Computed values

At the RPBE + transition-state theory with r²SCAN vibrations level, the Si vacancy on Mo/Si-terminated C11b MoSi2(110) (ideal cut) (remark: the same calculation in r2SCAN missed its lab check on pure metals' adatoms; this ideal face wouldn't be stable in equilibrium; may not be converged with the cell's size) shows a log10 of the surface mass-transport diffusivity δD in cm³/s at 100 °C (across [-110], stoichiometric crystal) of -31.7, a log10 of the surface mass-transport diffusivity δD in cm³/s at 300 °C (across [-110], stoichiometric crystal) of -24.3 and a log10 of the surface mass-transport diffusivity δD in cm³/s at 400 °C (across [-110], stoichiometric crystal) of -22.2.